Calculated properties

At the r²SCAN level, Nb2W5C2N5 [P-6m2] shows a heat of formation of -0.59 eV/atom.